DFT results

With optB88-vdW//rev-vdW-DF2, we obtain for the reaction Ir(acac)(CO)2* → Ir(CO)2* + acac* on Ir(211) (acac: acetylacetonate) (remark: the same calculation in rev-vdW-DF2 missed its lab check; the barrier may be too low, as DFT didn't follow the whole path) an activation barrier relative to the adsorbed reactant of 0.04 eV and an apparent activation energy relative to the gas-phase reactant of -4.21 eV.
With ωB97M-V//ωB97X-D3(BJ), we obtain for gaseous PEt2 (name: diethylphosphorus) a phosphorus 3p content of the orbital vacated by vertical electron removal of 89 %, a hydrogen 1s content of the orbital vacated by vertical electron removal of 10 % and a √⟨r²⟩ of the orbital emptied upon vertical ionization of 1.6 Å.
Calculations on the initial uptake of RuO4 after the inhibitor thiophene (100 Pa; a full layer wherever it stays) on adsorbate-free Ru(0001) against model SiOCH (methylated a-SiO₂, 2.8 Si-bound CH₃ and 1.4 OH per square nanometre) (10 Pa precursor partial pressure) with transition-state theory on optB88-vdW//r2SCAN+rVV10 (no better than guessing on published processes) (remark: r2SCAN+rVV10 missed its lab check on sticking probabilities; first steps on ideal surfaces, not a film's selectivity; one patch of a glass that a learned potential made; the slab may have a lower form; this approach missed its lab check on selectivity; uptake on Ru(0001) may be too high; uptake on SiOCH may be too low) yield a log10[uptake rate on Ru(0001) / uptake rate on SiOCH] at 150 °C of 12.0, a log10[uptake rate on Ru(0001) / uptake rate on SiOCH] at 250 °C of 10.5 and a log10[uptake rate on Ru(0001) / uptake rate on SiOCH] at 350 °C of 9.5.
Calculations on a S substitutional on C (SC) in 3C-SiC [#216] (lowest-energy configuration for each charge state) with HSE06 (remark: not checked against measurements) yield a relaxation volume at charge +2, Fermi level at the top of the valence band of 9.4 Å³, a relaxation volume for q = +2, EF at the CBM of 8.6 Å³, a change in formation energy per unit tensile biaxial strain in the (001) plane for charge state +2 with the Fermi level at the valence band maximum of -181 meV/% and a ∂E_form/∂ε for [110] uniaxial loading with free lateral relaxation, tensile strain positive, charge +2, Fermi energy at the VBM of -96 meV/%.
With rev-vdW-DF2, we obtain for CH₂CHC(O)CHCHCCH* on Mo(110) (remark: this method missed its lab check) an adsorption energy, with more negative values meaning stronger binding of -7.27 eV and a formation energy relative to CH₄(g), H₂O(g) and H₂(g) of 4.32 eV.
With r2SCAN, we obtain for an O atom (neighbours Ga at 1.93 Å (which has 3 O), Zn at 1.99 Å (4 O), Zn at 2.00 Å (4 O), Zn at 2.08 Å (3 O); 2.46 Å from the defect) at an O vacancy holding one H (charge 0; as H on metal; the missing O was bonded to 1 Ga and 3 Zn; nearest metals Zn at 1.7 Å, Zn at 1.9 Å, Zn at 2.3 Å, Ga at 2.7 Å and Zn at 3.3 Å) in amorphous Ga-Zn oxide (Ga:Zn = 1:2) (remark: not checked against measurements; a learned potential made the glass; this form is never the stable one in HSE06) a ¹⁷O a_iso of -69.0 MHz, a principal ¹⁷O hyperfine coupling constant of smallest magnitude of -57.6 MHz, a ¹⁷O hyperfine principal value (intermediate in magnitude) of -58.2 MHz and an oxygen-17 principal hyperfine parameter A of largest magnitude of -91.1 MHz.
Calculations on a freestanding (111) thin film (t = 1.18 nm) of Al₃Sc [#221] (5-atomic-layer-thick film) with r2SCAN (remark: not checked against measurements) yield an energy per atom relative to the bulk crystal at 0 K of 0.245 eV per atom and an excess energy per unit nominal surface area at 0 K of 1.36 J m⁻².
Calculations on the gas-phase reaction CH3CH2SH + Si(OCH3)(OSiH3)3 → Si(OH)(OSiH3)3 + CH3CH2SCH3 (second reactant: a molecular model of a methoxy group; surface modeled: silica) with PW6B95-D3(BJ)//ωB97X-D3(BJ) (remark: not checked against measurements) yield a 298 K activation enthalpy for the singlet channel measured from the separated-reactant asymptote of 266.7 kJ/mol.
Calculations on the gas-phase dissociative electron attachment e⁻ + MoCp2(OMe)2 → MoCp2(OMe)⁻ + OCH3 with ωB97M-V//ωB97X-D3(BJ) (remark: not checked against measurements) yield a thermochemical onset at 0 K of 1.48 eV.
Calculations on a Ge substitutional on Al (GeAl) in alpha-Al₂O₃ (charge -2, spin 1/2, about C3 symmetry, nucleus: Al with 6 O at 1.87 to 2.06 Å, 2.94 Å from the atom with the most spin) with HSE06 (remark: this charge is never the stable one; the isotropic part lacks core polarization) yield a ²⁷Al isotropic hyperfine coupling constant of 39.6 MHz and a b(²⁷Al) = (A∥ − A_iso)/2 of 5.27 MHz.
With rev-vdW-DF2//r2SCAN+rVV10, we obtain for AlMe3 adsorbed on amorphous SiO2 with 4.1 F per nm² (coverage 0.69 per nm², intact) (remark: not checked against measurements; one small patch, and a learned potential made the glass; the surface is metastable, as it has a lower form; at best metastable, as a reacted form is lower in r2SCAN+rVV10) an adsorption energy relative to ½ Al2Me6 of -0.03 eV.
Calculations on h-BN-like AlN with 8.33% Sc substitution on the cation sublattice, layers constrained to be planar (in-plane cell vectors of the wurtzite phase's (0001) plane scaled by -1% biaxial strain, one special quasi-random Al₄₄Sc₄N₄₈ cell) with r2SCAN+rVV10 (remark: not checked against measurements) yield an a lattice parameter of 3.110 Å and a cell length c of 4.470 Å.
With optB88-vdW//rev-vdW-DF2, we obtain for the surface reaction Al(C₂H₅)₂(ads) + TaBr₅(ads) → Al(C₂H₅)₂Br(ads) + TaBr₄(ads) on Al-terminated Al₃Ta(110) (remark: this method puts whole depositions too far uphill) a ΔE of reaction with adsorbates at infinite separation of -1.56 eV.
With binary-encounter-Bethe (BEB) theory on Hartree-Fock orbitals with an ωB97M-V threshold, we obtain for gaseous (CF3CO)2O (name: trifluoroacetic anhydride) (remark: not checked against measurements) a Maxwell-averaged electron ionisation rate coefficient ⟨σv⟩ at Te = 2 eV of 3.1e-17 m³/s, a Maxwell-averaged electron ionisation rate coefficient ⟨σv⟩ at Te = 3 eV of 4.4e-16 m³/s, a Maxwell-averaged electron ionisation rate coefficient ⟨σv⟩ at Te = 5 eV of 5.2e-15 m³/s and a Maxwell-averaged electron ionisation rate coefficient ⟨σv⟩ at Te = 10 eV of 4.7e-14 m³/s.
Calculations on pyridine adsorbed on fluorinated monoclinic HfO2(001), with 7.6 bridging F per nm² (coverage 0.95 per nm², intact) with RPA@PBEsol//r2SCAN+rVV10 (remark: not checked against measurements; one of several forms of this termination; the surface is metastable, as it has a lower form) yield an Ead (negative values indicate attraction to the surface) of -1.49 eV.
With PBE0-D3(BJ)//ωB97X-D3(BJ), we obtain for gas-phase negative ion formation via e⁻ + GeH₂FCl → GeH₂Cl + F⁻ (remark: not checked against measurements) a thermochemical onset at 0 K of 1.99 eV.
Calculations on the gas-phase dissociative ionization e⁻ + InH2Et → InHEt⁺ + H + 2 e⁻ with r2SCAN-D4//ωB97X-D3(BJ) (remark: not checked against measurements) yield a thermochemical onset at 0 K of 9.10 eV.
With HSE06 on r2SCAN+rVV10 geometries, we obtain for a free-standing (001) film of 3 cation layers cut from polar orthorhombic (Pca21) ZrO2 (polar axis c, with 1 × (F⁻ added on the positive face and O replaced by F on the negative face) per 27 Å² cell) (remark: not checked against measurements; the k-mesh can miss a band edge) an EA (bulk band edge, positive polar face) of 1.94 eV and an EA (bulk band edge, negative polar face) of 3.38 eV.
Calculations on Sn on Ge's site in free-standing monolayer GeSe (puckered) with HSE06 (remark: such sites, shapes and spins missed their lab check) yield a net spin polarization N_↑ − N_↓ in the 0 charge state of 0.0 Bohr magnetons, a d_min(Sn–Se) in charge state 0 of 2.71 Å, a Bader charge of the Sn atom in charge state 0 of 0.91 e, a net spin polarization N_↑ − N_↓ in the -2 charge state of 0.0 Bohr magnetons, a d_min(Sn–Se) in charge state -2 of 2.73 Å and a Bader charge of the Sn atom in charge state -2 of 0.58 e.
With PBEsol on HSE06 geometries, we obtain for a B–Zn defect pair (BSi–ZnSi) in Si (charge 0, spin 1/2, about Cs symmetry, nucleus: Si with 3 Si at 2.33 to 2.36 Å and 1 Zn at 2.34 Å, 4.02 Å from the atom with the most spin) (remark: the ground state is unsure; probably depends on the cell's size; rough, as it's sensitive to the k-mesh; the isotropic part lacks core polarization) an isotropic hyperfine constant a(²⁹Si) of 6.76 MHz and an axial component b of the ²⁹Si hyperfine tensor (A∥ = a + 2b) of -1.45 MHz.
Calculations on wurtzite Al₀.₇₅Sc₀.₂₅N doped with 4.17% B on the cation sites (fully relaxed, one Al₃₄Sc₁₂B₂N₄₈ SQS, uniform switching through the layered hexagonal (P6_3/mmc) structure) with r2SCAN (remark: not checked against measurements) yield a ferroelectric switching barrier of 136.7 meV per formula unit and an E_reversed − E_initial (dopants fixed in place) of -1.5 meV per formula unit.
With PBEsol on HSE06 geometries, we obtain for a Si vacancy (charge 0; 0.6 Å into the Si from the interface; nearest its centre are Si at 1.8 Å, O at 1.9 Å and O at 1.9 Å) in a stack of SiO2 on Si(001) (model 3) (remark: atoms' shifts narrowly missed their lab check; one small model of the interface; includes a wider rearrangement of the stack; atoms move off their sites) a defect-induced chemical shift of the silicon 2p binding energy (initial state, one atom, higher-valued of 2 environments at 3.1 Å from the defect centre) of 0.21 eV, a defect-induced initial-state O 1s CLS of a single atom at 3.4 Å from the centre of the defect of 0.10 eV, a defect-induced initial-state Si 2p CLS of a single atom at 3.6 Å from the centre of the defect of -0.22 eV, a defect-induced initial-state O 1s CLS of a single atom at 3.6 Å from the centre of the defect of 0.09 eV, a defect-induced initial-state O 1s CLS of a single atom at 3.7 Å from the centre of the defect of 0.10 eV and a defect-induced initial-state Si 2p CLS of a single atom at 3.7 Å from the centre of the defect of 0.00 eV.
With HSE06, we obtain for wurtzite GaN carrying Be on the cation sublattice at 4.17% site occupancy and O on the anion sublattice at 4.17% site occupancy (0 GPa, Ga₄₆Be₂N₄₆O₂ quasirandom supercell, single configuration) (remark: the same calculation in r2SCAN+rVV10 missed its lab check) a high-frequency relative permittivity ε∞ perpendicular to c of 4.98 and an out-of-plane optical dielectric constant (parallel to c) of 5.11.
Calculations on a Ga atom (bonded to 4 O; 3.02 Å from the defect) at an O vacancy (charge 0; the missing O was bonded to 3 In; nearest metals In at 1.6 Å, In at 2.0 Å, In at 2.2 Å, Ga at 3.0 Å and Zn at 3.2 Å) in amorphous indium gallium zinc oxide with an atomic ratio of In:Ga:Zn = 4:2:3 with r2SCAN (remark: such values missed their lab check; a learned potential made the glass) yield a gallium-71 quadrupolar coupling C_Q of 9.5 MHz and an EFG asymmetry parameter η of 0.56.